Simulation summary

TiSi2O6 glass, one Cl2 molecule, at one cell's bottleneck, in a ring of 1 Ti, 5 Si and 6 O atoms, centred 1.86 Å from the nearest atom of the undisturbed glass, closest contact Cl to O 2.69 Å; transition-state theory on r2SCAN+rVV10 (remark: not checked against measurements; a learned potential made the glass; for the intact gas, which may also react with the glass; uncertain by an order of magnitude or more; a real film may be far more permeable); log₁₀ gas permeability in mol·m/(m²·s·Pa), that cell, dilute limit, 200 °C: -37.6; log₁₀ gas permeability in mol·m/(m²·s·Pa), that cell, dilute limit, 400 °C: -31.2; log₁₀ gas permeability in mol·m/(m²·s·Pa), that cell, dilute limit, 900 °C: -24.6
Sc2O3 glass, one Ne atom, at one cell's bottleneck, in a ring of 3 Sc and 3 O atoms, centred 1.8 Å from the nearest atom of the undisturbed glass, closest contact Ne to O 2.15 Å; transition-state theory on r2SCAN+rVV10 (remark: not checked against measurements; a learned potential made the glass; uncertain by an order of magnitude or more; a real film may be far more permeable); log₁₀ gas permeability in mol·m/(m²·s·Pa), that cell, dilute limit, 25 °C: -62.8; log₁₀ gas permeability in mol·m/(m²·s·Pa), that cell, dilute limit, 200 °C: -44.8; log₁₀ gas permeability in mol·m/(m²·s·Pa), that cell, dilute limit, 400 °C: -35.7
CaMgSi2O6 glass, one H2O molecule, at the migration bottleneck of one glass model, centred 1.93 Å from the nearest atom before gas insertion, tightest contact 1.53 Å from guest H to host O; transition-state theory on r2SCAN+rVV10 (remark: not checked against measurements; a learned potential made the glass; bonds of the glass change; may hold only below about 10^-7 Pa; for the intact gas, which may also react with the glass; a lower path may be missing; uncertain by an order of magnitude or more; a real film may be far more permeable); log₁₀ gas permeability in mol·m/(m²·s·Pa), that cell, dilute limit, 25 °C: -20.7
Si30B8O72 model of borosilicate glass with four B for every 15 Si, one CO2 molecule; transition-state theory on PBE0-D3(BJ) on r2SCAN+rVV10 geometries (remark: not checked against measurements; the glass is a bond-switching model; may hold only below about 10^4 Pa; uncertain by an order of magnitude or more; a real film may be far more permeable); log10 permeability in mol/(m s Pa) at 25 °C (dilute-gas limit, median of 5 cells): -32.4
GeS2 glass, one HCl molecule; transition-state theory on PBE0-D3(BJ) on r2SCAN+rVV10 geometries (remark: not checked against measurements; a learned potential made the glass; for the intact gas, which may also react with the glass; may be too low, as a cell with no path isn't counted; uncertain by an order of magnitude or more; a real film may be far more permeable; in some cells the top is approximate, as no saddle converged); log10 permeability in mol/(m s Pa) at 200 °C (dilute-gas limit, median of 4 cells): -17.7; log10 permeability in mol/(m s Pa) at 400 °C (dilute-gas limit, median of 4 cells): -16.9
amorphous Ga2O3, one Ne atom, at one cell's bottleneck, in a ring of 5 Ga and 5 O atoms, centred 1.47 Å from the nearest atom of the undisturbed glass, closest contact Ne to O 2.34 Å; transition-state theory on r2SCAN+rVV10 (remark: not checked against measurements; a learned potential made the glass; bonds of the glass change; uncertain by an order of magnitude or more; a real film may be far more permeable); log₁₀ gas permeability in mol·m/(m²·s·Pa), that cell, dilute limit, 25 °C: -48.9; log₁₀ gas permeability in mol·m/(m²·s·Pa), that cell, dilute limit, 200 °C: -36.1; log₁₀ gas permeability in mol·m/(m²·s·Pa), that cell, dilute limit, 400 °C: -29.5
GeSe2 glass, one CO molecule, at the migration bottleneck of one glass model, centred 1.98 Å from the nearest atom before gas insertion, tightest contact 2.93 Å from guest O to host Se; transition-state theory on r2SCAN+rVV10 (remark: not checked against measurements; a learned potential made the glass; uncertain by an order of magnitude or more; a real film may be far more permeable); log₁₀ gas permeability in mol·m/(m²·s·Pa), that cell, dilute limit, 25 °C: -24.9; log₁₀ gas permeability in mol·m/(m²·s·Pa), that cell, dilute limit, 200 °C: -21.2; log₁₀ gas permeability in mol·m/(m²·s·Pa), that cell, dilute limit, 400 °C: -19.2